Computed values

We ran SevenNet-l3i5 (machine-learned potential) on the (010) surface of Sr2PdGe2 in C2/m (6.6 Å film) and found that its surface formation energy is 0.66 J/m^2.

When the (311) facet of cubic barium boride BaB₆ in Pm3̄m, No. 221 (6.4 Å film) is calculated with DFT (LDA) (remark: doubtful: it includes the strain energy of another functional's geometry), the surface formation energy is 2.49 J/m^2.

We ran DFT-PBEsol on the (11-20) surface of Au3AgZn4 in R-3m (11.0 Å film) and found that its surface formation energy is 1.01 J/m^2.

We ran DFT-r2SCAN on the (001) facet of tetragonal Ru₄Ir₄Ni intermetallic in I4/mmm, No. 139 (3.8 Å film) and found that its surface formation energy is 3.09 J/m^2.